1. ZrNbTe3 [C2/m]: r2SCAN+rVV10 elastic constant (C44) 59.1 GPa, elastic constant (C55) 49.4 GPa, elastic constant (C66) 54.1 GPa, elastic constant (C15) -12.8 GPa, elastic constant (C25) -0.2 GPa, elastic constant (C35) 4.7 GPa
2. SnY4Zn3 [R-3m]: DFT (r2SCAN) colour CIELAB (L*) 78, colour CIELAB (a*) 2, colour CIELAB (b*) 2, colour CIELAB (C*) 3
3. Ba2O4Po [I4/mmm]: DFT (r2SCAN) energy of formation -2.19 eV/atom
4. Al2Br6I2Pb [C2/m]: r2SCAN+rVV10 elastic constant (C44) 4.9 GPa, elastic constant (C55) 6.6 GPa, elastic constant (C66) 4.3 GPa, elastic constant (C15) -0.1 GPa, elastic constant (C25) -1.0 GPa, elastic constant (C35) 2.2 GPa
5. InIrNiZr [F-43m]: DFT (r2SCAN) interband ε2 (0.5 eV) 81, interband ε2 (0.75 eV) 93, interband ε2 (1 eV) 38, interband ε2 (1.25 eV) 18, interband ε2 (1.5 eV) 13, interband ε2 (2 eV) 12
6. NbBe12 [I4/mmm]: DFT (r2SCAN) unscreened plasma energy of free electrons 4.76 eV, least unscreened plasma energy over polarisations 4.26 eV, lowest plasmon 19.87 eV, plasmonic quality −ε1/ε2 at 633 nm 0.01, sunlight absorbed by an opaque piece 44 %, daylight through a 10 nm film 27 %
7. CuTi12Zn3 [P4/mmm]: DFT (r2SCAN) nearest neighbours (Ti–Cu) 2.80 Å, nearest neighbours (Ti–Ti) 2.80 Å, nearest neighbours (Ti–Zn) 2.83 Å
8. Al2CuF2O7Si2 [Pnma]: r2SCAN+U energy of formation -3.04 eV/atom